Computed values

Crystal & Case & Functional & Remark & Electron affinity from the bulk CBM, averaged over both surfaces [eV] \\
\hline
m-Hf$_{0.5}$Zr$_{0.5}$O$_{2}$ (101) slab in vacuum (P21/c, 8 cation layers) & Hf and Zr in alternate planes, with 3 H2O taken up on each face per 41 Å² cell & one-shot HSE06 on r²SCAN+rVV10 orbitals and geometries & not checked against measurements; sensitive to the arrangement of H; the k-mesh can miss a band edge & 1.40 \\
a free-standing (010) film of 6 cation layers cut from polar orthorhombic (Pca21) ZrO2 & polar axis c, with 2 HF taken up on each face per 27 Å² cell & r²SCAN+rVV10 & not checked against measurements; sensitive to the arrangement of H; the k-mesh can miss a band edge & 3.53 \\